Within DD-r2SCANH with spin-orbit coupling, Ba3Sc2O5Cl2 (I4/mmm) is found to have a DD-r2SCANH minimum direct gap minus fundamental gap of 0.23 eV. monoclinic LiBr3·H2O (Cm, no. 8) was studied in derived from perturbation theory for the dielectric response (r2SCAN), where its in-plane birefringence equals 0.513. NaPbBi (Cmmm) was studied in r2SCAN+rVV10, where its width of the hyperbolic energy window equals 0.00 eV, its C*ab equals 2, its lightness L* equals 86, its CIELAB a* equals -2, its b* color value (+ yellow, − blue) equals 0.00 and its lowest of the three principal plasma energies equals 3.31 eV. elpasolite CoKCs2F6 was studied in HSE06, where its calculated direct band gap equals 5.45 eV.